orthorhombic CdCu2Se4Sn (Pmm2, No. 25); GGA-PBEsol; calculated band gap 0.00 eV; vs observed: CdCu2Se4Sn (tetragonal, I-42m): band gap 0.96 eV
Br3Pu, atomically thin sheet; PBEsol+SOC (remark: doubtful); calculated band gap 0.00 eV
monoclinic C14H8O2 (P2_1/c, No. 14), at 1 GPa; MS1; calculated band gap 2.40 eV
monoclinic Ca3SSe2 (Pm, No. 6); DD-r2SCANH; calculated band gap 4.06 eV
triclinic Bi2C15O15W3 (P-1, No. 2), at 2 GPa; rVV10 (remark: doubtful: the cell isn't fully relaxed); calculated band gap 1.82 eV
trigonal AgF3Li2 (P-3m1, No. 164), at 4.5 GPa; r2SCANh; calculated band gap 3.58 eV
rhombohedral Ba2BiSe6Ti (R-3, No. 148), on the lattice of Sr2TiBiSe6; HSE; calculated band gap 0.00 eV
monoclinic Pb2SSe3Zn2 (Cm, No. 8); GGA-PBEsol; calculated band gap 0.00 eV
orthorhombic Ca2Ga4Na (Immm, No. 71), -2.25% biaxial strain in the (100) plane; r²SCAN; calculated band gap 0.00 eV
orthorhombic ordered Ba0.25Sr0.75O2 (Fmmm, No. 69), -3% uniaxial strain along [001]; RS-DDH; calculated band gap 5.37 eV
tetragonal CaGe2MnRu (I-4m2, No. 119), spins up-up-down; AM05; calculated band gap 0.00 eV
monoclinic ClFH4K6 (C2/m, No. 12); GW (G0W0 from r2SCAN); calculated band gap 6.31 eV
tetragonal AsMn2PPt10 (I4/mmm, No. 139), no spin; DFT-LDA; calculated band gap 0.00 eV
monoclinic C2Lu (C2/c, No. 15), on the lattice of GdC2; GGA-PBEsol; calculated band gap 0.00 eV; vs observed: unstrained C2Lu (I4/mmm): band gap 0 eV (a metal, no gap)
monoclinic Ag2LaSSbTe3 (Pm, No. 6), on the lattice of Na2LaSbTe3S; evGW@r2SCAN; calculated band gap 1.06 eV
Hf2NbGa (Cmcm); HISS; calculated band gap 0.00 eV